Task: estimate the HSE06 hybrid DFT result for Mg_Al–Zn_Al in w-aluminium nitride (charge 0, spin 1, about Cs symmetry, nucleus: N with 2 Al at 1.88 Å, 1 Mg at 2.06 Å and 1 Zn at 2.06 Å, with the most spin).
Answer: principal component of A(¹⁴N) with the smallest absolute value -4.08 MHz, intermediate-magnitude principal value of the ¹⁴N hyperfine tensor -8.46 MHz, A(¹⁴N) principal value (largest in magnitude) 35.3 MHz and part of the ¹⁴N hyperfine constant a_iso due to core-electron spin polarization -15.9 MHz